r2SCAN gives Ca3Rh2Zn3 (Pnma, No. 62) an energy of formation of -0.46 eV per atom.
r2SCAN predicts that Sc3CuAl3 (Imm2) has an energy of formation of -0.42 eV per atom.
r2SCAN+rVV10 predicts that CsP15 (P-1) has an energy of formation of -0.13 eV per atom.
r2SCAN predicts that Nb2Mn3Ni (P6_3/mmc, No. 194) has an energy of formation of -0.09 eV per atom.